Simulation summary

We ran ωB97X-V on the gas-phase silylation TS for MoBr4 + SiHCl3 → Mo(SiCl3)Br3 + HBr (triplet path) and found that its breaking Mo–Br bond length is 2.67 angstrom, its MBO(Mo–Br) for the breaking bond is 0.72, its breaking H–Si bond length is 1.86 angstrom, its MBO(H–Si) for the breaking bond is 0.23, its forming Mo–Si bond length is 2.71 angstrom and its Mayer's bond order for the nascent molybdenum-silicon bond is 0.68.